{"formula": "RbAuS2", "sg": "P4/mbm", "xc": "PET-MAD-S 1.6+D3(BJ) (machine-learned potential)", "remark": "without LO-TO splitting", "highest-frequency Γ mode without LO–TO splitting [1/cm]": 338}
{"formula": "In2Al2PAs3", "sg": "P-4m2", "case": "(110) plane strained biaxially by -1%", "xc": "PBEsol+D4", "remark": "without LO-TO splitting", "highest-frequency Γ mode without LO–TO splitting [1/cm]": 373}
{"formula": "Th3P4-type Zr3N4", "xc": "DFT-HSE06", "remark": "without LO-TO splitting", "highest-frequency Γ mode without LO–TO splitting [1/cm]": 687}
{"formula": "Li3PTe4", "sg": "P-43m", "xc": "DFT-HSE06", "remark": "without LO-TO splitting", "highest-frequency Γ mode without LO–TO splitting [1/cm]": 397}
{"formula": "CaIrGaSi", "sg": "R3m", "xc": "PET-OMAD-S (machine-learned potential)", "remark": "without LO-TO splitting", "highest-frequency Γ mode without LO–TO splitting [1/cm]": 352}
{"formula": "Mg2VO4", "sg": "C2/m", "xc": "DFT-r2SCAN", "remark": "without LO-TO splitting", "highest-frequency Γ mode without LO–TO splitting [1/cm]": 755}
{"formula": "pyrite-type SiN2", "xc": "DFT-PBEsol", "remark": "without LO-TO splitting", "highest-frequency Γ mode without LO–TO splitting [1/cm]": 1023}
{"formula": "F", "sg": "R-3m", "case": "at 1.5 gigapascals", "xc": "HSE06+D3", "remark": "without LO-TO splitting", "highest-frequency Γ mode without LO–TO splitting [1/cm]": 1105}
{"formula": "Cs2CaH2F2", "sg": "I4/mmm", "xc": "r2SCAN+D3(BJ)", "remark": "without LO-TO splitting", "highest-frequency Γ mode without LO–TO splitting [1/cm]": 950}
{"formula": "Ga2SSe2", "sg": "Cc", "xc": "DFT-r2SCAN", "remark": "without LO-TO splitting", "highest-frequency Γ mode without LO–TO splitting [1/cm]": 391}
{"formula": "Ti2Ge", "sg": "P4/nmm", "xc": "DFT (LDA)", "remark": "without LO-TO splitting", "highest-frequency Γ mode without LO–TO splitting [1/cm]": 347}
{"formula": "Hg2Ge2P3Sb", "sg": "C2", "case": "lattice parameters set to Hg2Ge2P3As values", "xc": "DFT-r2SCAN", "remark": "without LO-TO splitting", "highest-frequency Γ mode without LO–TO splitting [1/cm]": 392}